DFT results

compound & case & theory & remark & result \\
\hline
substrate-free TiO₂ film (tetragonal rutile, P42/mnm) with (110) orientation and 6 layers of cations & 2×1 in-plane supercell, bare slab, 2 N replacing O plus 1 O vacancy in a 38 Å² cell, dopants one cation layer below the surface & one-shot HSE06 on r2SCAN+rVV10 orbitals and geometries & not checked against measurements; one-shot gaps come out too wide in this compound; the k-mesh can miss a band edge & depth of the conduction band minimum below the vacuum level of the face near the dopants 3.80 eV; EA (far face) 4.82 eV; computed bandgap (counting any surface states) 3.3 eV \\
C-type yttrium sesquioxide & substitutional Si impurity at the Y site, charge 0, spin 1/2, on the Y site with 6 O at a mean 2.28 Å, about C1 symmetry, nucleus: O with 4 Y at 2.25 to 2.30 Å, 4.2 Å from the atom with the most spin & hybrid DFT (HSE06) & this charge is never the stable one & ¹⁷O A-tensor eigenvalue of smallest magnitude -6.37 MHz; ¹⁷O A-tensor eigenvalue of intermediate magnitude -6.45 MHz; largest-magnitude principal value of the ¹⁷O hyperfine tensor -11.9 MHz; core spin-polarisation contribution to A_iso(¹⁷O) 1.15 MHz \\
Ru(cod)(CO)3 adsorbed on Ru(0001) precovered with 1.3 cod per nm² & 1.59 nm² cell, cod: 1,5-cyclooctadiene & optB88-vdW//rev-vdW-DF2 & the same calculation in rev-vdW-DF2 missed its lab check on clean surfaces; an adsorbed state may be short-lived; a ligand is bound by another atom than usual & adsorption energy relative to that on the clean surface (positive = destabilized) -0.08 eV \\
a-SiO₂ on a-InGaZnO₄ & Ga atom (bonded to 4 O at 1.81 to 2.00 Å; 2.6 Å from the defect's centre; 4.6 Å into the amorphous InGaZnO4 from the interface) at a Ga vacancy with added 2 H (charge +1; 2.1 Å into the amorphous InGaZnO4 from the interface) in a stack & PBEsol ΔSCF on HSE06 geometries & atoms' shifts narrowly missed their lab check; one small model of the interface; includes a wider rearrangement of the stack; an unsure alignment; atoms move off their sites & Ga 2p chemical shift from the average binding energy in the bulk-like region of the amorphous InGaZnO₄ in the absence of the defect 0.83 eV; Ga 2p initial-state shift with respect to the average binding energy in the interior of the amorphous InGaZnO₄ without the defect 0.88 eV; screening contribution to the Ga 2p binding-energy shift with respect to the average inside the a-InGaZnO₄ without the defect -0.05 eV \\
pseudomorphic Al0.25Ga0.75N on GaN(0001) & N atom (bonded to 3 Ga at 1.86 to 2.02 Å and 1 Al at 1.91 Å; 3.2 Å from the defect's centre; 6.0 Å into the Al0.25Ga0.75N from the interface at the Ga face (0001) of GaN) at an N vacancy (charge +3; 6.1 Å into the Al0.25Ga0.75N from the interface at the Ga face (0001) of GaN) in a stack & PBEsol ΔSCF on HSE06 geometries & atoms' shifts narrowly missed their lab check; one small model of the interface; the alloy is an ordered stand-in; includes this model's interface dipole & ΔBE(N 1s) vs. the interior average of defect-free GaN 1.06 eV; initial-state part of ΔE_B(N 1s) w.r.t. the mean E_B of interior sites in GaN with the defect absent 1.07 eV; screening contribution to the N 1s core-level shift, referenced to the average inside the GaN without the defect -0.01 eV \\
GaSb (gallium(III) antimonide) & substitutional Zn impurity at the Ga site next to H at an interstitial site, charge 0, C3v symmetry, local vibrational mode: the highest of 2, mainly a stretch of Sb-H & DFT (r2SCAN) & rough, as the stretch pulls hard on its neighbours & H→D isotope shift of the defect's harmonic vibrational frequency -555.7 cm-1; harmonic H/D frequency ratio with the defect's H replaced by D 1.410 \\
gas-phase dissociation Pt(MeCp)Me2(NH2) → Pt(MeCp)Me(NH2) + CH3 & - & ωB97M-V//ωB97X-D3(BJ) & not checked against measurements & bond dissociation energy at 0 K 1.87 eV \\
α-quartz silicon(IV) oxide & substitutional S impurity at the O site next to a substitutional S impurity at the O site, charge +1, spin 1/2, about C2 symmetry, nucleus: O with 2 Si at 1.60 to 1.62 Å, 3.08 Å from the atom with the most spin, mean of 2 alike & r2SCAN on HSE06 geometries & - & ¹⁷O quadrupole coupling constant -5.28 MHz; Voronoi spin population of the atom 0.002 electrons \\